Simulation summary

Calculations on P41212 TeO2(101) on R-3m Ba3V2O8(0001) with r2SCAN+rVV10 with HSE06 band edges yield a valence band offset of TeO$_2$ with respect to Ba$_3$V$_2$O$_8$ of 0.29 eV and a conduction band offset of TeO$_2$ with respect to Ba$_3$V$_2$O$_8$ of -0.93 eV.
With r2SCAN+rVV10 with HSE06 band edges, we obtain for AlGa$_3$N$_4$(010) [wurtzite (11-20)] covered by VFeSb(110) a valence band offset of VFeSb with respect to AlGa$_3$N$_4$ of 1.61 eV and a conduction band offset of VFeSb with respect to AlGa$_3$N$_4$ of -0.68 eV.
Calculations on silver gallium selenide (110) covered by cadmium germanium arsenide (110) with r2SCAN+rVV10 with dielectric-dependent hybrid r2SCAN band edges (remark: not checked against measurements) yield a valence band offset of CdGeAs$_2$ with respect to AgGaSe$_2$ of 0.72 eV and a conduction band offset of CdGeAs$_2$ with respect to AgGaSe$_2$ of -0.43 eV.
With r2SCAN+rVV10 with HSE06 band edges, we obtain for lanthanum nitride (100) covered by trigonal lanthanum oxide (01$\bar{1}$1) a valence band offset of La$_2$O$_3$ with respect to LaN of -2.65 eV and a conduction band offset of La$_2$O$_3$ with respect to LaN of 1.98 eV.
With r2SCAN+rVV10 with HSE06 band edges, we obtain for aluminum arsenide (110) covered by gadolinium tantalate (001) (remark: 4f levels left out) a valence band offset of GdTaO$_4$ with respect to AlAs of -3.67 eV and a conduction band offset of GdTaO$_4$ with respect to AlAs of -0.05 eV.
Calculations on zinc silicon arsenide (110) covered by AlGaAs$_2$(112) [zincblende (110)], lattice match 3 with r2SCAN+rVV10 with HSE06 band edges (remark: not checked against measurements) yield a valence band offset of AlGaAs$_2$ with respect to ZnSiAs$_2$ of -0.11 eV and a conduction band offset of AlGaAs$_2$ with respect to ZnSiAs$_2$ of -0.05 eV.
With r2SCAN+rVV10 with HSE06 band edges, we obtain for gadolinium tantalate (001) covered by beryllium selenide (110) (remark: 4f levels left out) a valence band offset of BeSe with respect to GdTaO$_4$ of 2.53 eV and a conduction band offset of BeSe with respect to GdTaO$_4$ of 0.26 eV.
With r2SCAN+rVV10 with HSE06 band edges, we obtain for scandium tantalate (110) covered by InGaAs$_2$(100) [zincblende (110)] a valence band offset of InGaAs$_2$ with respect to ScTaO$_4$ of 3.39 eV and a conduction band offset of InGaAs$_2$ with respect to ScTaO$_4$ of -1.84 eV.
Calculations on copper indium diselenide (110) covered by germanium monosulfide (100) with r2SCAN+rVV10 with HSE06 band edges yield a valence band offset of GeS with respect to CuInSe$_2$ of -0.06 eV and a conduction band offset of GeS with respect to CuInSe$_2$ of 0.88 eV.
Calculations on thorium(IV) phosphide (110) covered by magnesium stannide (110) with r2SCAN+rVV10 with HSE06 band edges yield a valence band offset of Mg$_2$Sn with respect to Th$_3$P$_4$ of 0.84 eV and a conduction band offset of Mg$_2$Sn with respect to Th$_3$P$_4$ of 0.34 eV.
Calculations on Ga$_2$AsP(100) [zincblende (110)] covered by beryllium telluride (110), lattice match 3 with r2SCAN+rVV10 with HSE06 band edges (remark: this method missed its lab check) yield a valence band offset of BeTe with respect to Ga$_2$AsP of -0.15 eV and a conduction band offset of BeTe with respect to Ga$_2$AsP of 0.47 eV.
Calculations on magnesium germanium phosphide (101) covered by silver indium sulfide (101) with r2SCAN+rVV10 with dielectric-dependent hybrid r2SCAN band edges (remark: this method missed its lab check) yield a valence band offset of AgInS$_2$ with respect to MgGeP$_2$ of -0.10 eV and a conduction band offset of AgInS$_2$ with respect to MgGeP$_2$ of -0.61 eV.